Formula, Symmetry, Theory, net magnetization [Bohr magnetons per atom]
Ba3SrTi2Re2O12, P63/mmc, r²SCAN, 0.0
Cs2TlNiO4, I-4, r2SCAN+U, 0.0